melt-quenched amorphous InGaZnO4 (quench rate 270 K/ps), O atom (of a hydroxyl; neighbours Ga at 1.93 Å (which has 4 O), Ga at 2.05 Å (5 O), In at 2.57 Å (5 O); H at 0.982 Å; 0.98 Å from the defect) at interstitial H (charge +1; as a hydroxyl; nearest metals Ga at 2.3 Å, Ga at 2.5 Å, In at 3.2 Å, Ga at 3.4 Å and In at 3.5 Å); HSE06 on r2SCAN geometries (remark: such values missed their lab check; a learned potential made the glass; includes a lasting rearrangement of the glass; the sign means little, as η is near 1); quadrupole coupling C_Q of ¹⁷O 5.64 MHz; field-gradient asymmetry η 0.89